First-principles data

RbIn3S5 [P2/m]
functional: r2SCAN+rVV10
formation energy: -0.97 eV/atom

C-type Lu₂O₃
functional: r2SCAN+rVV10
formation energy: -3.92 eV/atom
lab value: formation enthalpy -1880 kJ/mol, or -3.897 eV/atom

Y3Ag4Zn4 [Immm]
functional: r²SCAN
formation energy: -0.30 eV/atom

Cu8Cd4Sn3RuTe8Se8 [Imm2]
functional: r2SCAN+rVV10
formation energy: -0.27 eV/atom

CuPS [Pnma]
functional: r2SCAN+rVV10
formation energy: -0.30 eV/atom

Pd₃Se₂ [R32]
functional: r2SCAN+rVV10
formation energy: -0.30 eV/atom

HfOsAs [F4̄3m]
functional: r²SCAN
formation energy: -0.37 eV/atom

Zn₂SnGeAs₄ [I4̄]
functional: r2SCAN+rVV10
formation energy: -0.23 eV/atom

Mg₄HfN₄ [Cmcm]
functional: r²SCAN
formation energy: -1.14 eV/atom

Tl₄Nb₄O₁₃ [F4̄3m]
functional: r²SCAN
formation energy: -2.20 eV/atom

Cs₁₂CrIr₃F₂₈ [Immm]
functional: r²SCAN
formation energy: -2.64 eV/atom

Ba₃In₂O₅Te [Pmma], nonmagnetic calculation
functional: r²SCAN
formation energy: -2.29 eV/atom